Computed values

Q: What does r²SCAN+rVV10 give for Mg7Bi3N2 (space group Cmmm)?
A: The mass density is 5.89 g/cm3.

Task: estimate the r²SCAN+U result for Fe<sub>4</sub>(PO<sub>4</sub>)<sub>3</sub>(OH)<sub>3</sub> (space group No. 15).
Answer: mass density 3.50 g/cm3

Q: What does DFT-r2SCAN give for CaZr<sub>2</sub>F<sub>11</sub> (space group No. 72)?
A: The mass density is 3.39 g/cm3.

Task: estimate the DFT-r2SCAN result for Ba<sub>5</sub>MgGa<sub>2</sub> (space group No. 140).
Answer: mass density 3.97 g/cm3

Q: What does DFT-r2SCAN give for CsMgPO4 (space group Pnma)?
A: The mass density is 3.49 g/cm3.

Task: estimate the DFT-r2SCAN result for La<sub>2</sub>CrN<sub>4</sub> (space group No. 62).
Answer: mass density 6.28 g/cm3

Task: estimate the DFT-r2SCAN result for BaIrV<sub>2</sub>O<sub>8</sub> (space group No. 147).
Answer: mass density 5.26 g/cm3

Task: estimate the DFT-r2SCAN result for V<sub>2</sub>AlC (space group No. 166).
Answer: mass density 4.84 g/cm3
When V2AlC (P63/mmc) is measured, the density is 4.81 g/cm³ (polycrystal).